Computed values

According to HSE, the Taᵢ defect in As₂Se₃ (space group C2/m) (remark: a lower state may be missing; the guest may have taken a host atom's site; a charge may not be stable; a further charge may be stable; this method missed its lab check) has a most positive stable charge state of 5 e.
At the optB86b-vdW on r2SCAN geometries level, the Zn_Co defect in CoSi₂ (space group Fm3̄m) (rich limits set by the pure elements or spontaneous vacancies, ignoring other compounds) (remark: not checked against measurements) shows a Zn impurity formation energy in the Co-rich limit, referenced to bulk Zn of 2.23 eV and a Zn impurity formation energy in the Si-rich limit, referenced to bulk Zn of 0.89 eV.
At the HSE06 on r2SCAN geometries level, an In atom (bonded to 6 O at 2.09 to 2.40 Å) (the lower in coupling of 2 such) in In-Ga-Zn oxide (amorphous, 10:1:1 metal atomic ratio) (defect-free, quenched sample 6) (remark: such values missed their lab check, which had only other elements; a learned potential made the glass) shows a quadrupole coupling constant C_Q of ¹¹⁵In of -151 MHz.
At the HSE06 at r2SCAN's lattice level, the P_O defect in sapphire (Al₂O₃) (charge +1, C1 symmetry) shows a P-O bond distance at the defect site of 1.821 Å.
According to DFT-LDA, ZnO (wurtzite), Cd content 8.33% of cation sites ((0001) film at -3% biaxial strain, one quasi-random Zn44Cd4O48 cell) (remark: not checked against measurements; the gap is narrow, which makes responses unsure) has an ε⊥^S (static, E ⊥ c) of 9.67 and a c-axis static dielectric constant, strain-clamped of 10.08.
According to r²SCAN, the 14 O atoms (those within 4 Å of the defect) at an O vacancy (charge 0; the missing O was bonded to 3 In and 1 Ga; nearest metals In at 2.0 Å, In at 2.1 Å, In at 2.1 Å, Ga at 2.3 Å and Ga at 4.0 Å) in amorphous In-Ga-O with In:Ga = 2:1 (remark: not checked against measurements; a learned potential made the glass; it may ionize in a larger cell) has a mean O 1s binding energy shift in the initial-state approximation, relative to the same atoms without the defect of 0.11 eV.
According to r2SCAN+rVV10, the reaction O-SiHCl2* + O3 → O-SiCl2(OOOH)* (oxidant's insertion; following O-H* + SiHCl3 → O-SiHCl2* + HCl; the grafted Si is bonded to one O of the surface) on hydroxylated α-cristobalite SiO₂(101) with 4.9 single silanols per nm² (1.63 nm² cell) has a d(Si-O) of the new bond, product of 1.67 Å and a d(H-O) of the new bond, product of 0.98 Å.
At the r2SCAN+rVV10 level, the hydroxylated (111) surface of MgO bearing 13.1 bridging OH groups per nm², following replacement of 6.6 of these groups per nm² with bromine (0.92 nm² cell) (remark: a rebuilt layer, which a real surface needn't reach) shows a mean net atomic charge (Bader) of added Br with 1 Mg neighbors of -0.81 e and a mean Br-Mg bond length for added Br bonded to 1 Mg of 2.418 Å.